Calculated properties

ordered Rb1.5K0.5O [No. 115]; DFT (PBEsol); Debye temperature from elastic constants: 188.1 K
Cd2K2Cs2Te3Se [No. 5]; DFT (PBEsol); atomic volume: 37.6 Å³ per atom
ordered In0.5Al0.5Sb [No. 160], ε_biax = +0.75% in the (0001) plane; PBEsol on HSE06 bands with spin–orbit coupling; directionally averaged electron mobility at 300 K: 7813 cm²/(V s); 300 K electron mobility averaged within the strain plane: 8262 cm²/(V s); electron mobility μ⊥ (perpendicular to the strained plane, T = 300 K): 6914 cm²/(V s); directionally averaged hole mobility at 300 K: 547.8 cm²/(V s); average μh in the strain plane at 300 K: 690.3 cm²/(V s); μh (300 K, perpendicular to the strained plane): 262.9 cm²/(V s); vs expt.: unstrained In0.5Al0.5Sb (alloy, F-43m): hole mobility 80 cm²/(V s) (298 K)
AuCuSr4 [No. 123]; r2SCAN meta-GGA (remark: doubtful); ρλ product along [001]: 16.92 10⁻¹⁶ Ω m²
In2TiY2 [No. 71]; HSEsol; near-Fermi-level density of states (DOS, window half-width ≈ 0.2 eV): 0.301 states/eV per atom; spin polarization near the Fermi level: 16.96 %; highest spin magnetic moment among all atomic sites: 1.444 Bohr magnetons
GaInNa2S4 [No. 82]; DFT (PBEsol); lowest q = 0 optical phonon frequency ν_opt (minus sign if imaginary): 81.70 cm-1; one-third of the trace of the high-frequency dielectric tensor: 4.676; zero-frequency electronic refractive index (directional average): 2.163; optical birefringence (extraordinary minus ordinary): 0.012
RhCuF4 [No. 65]; rVV10; atomic volume: 12.7 Å³ per atom
Sc2MgSe2Te2 [No. 1]; r2SCAN meta-GGA; total (electronic + ionic) dielectric constant: 8.4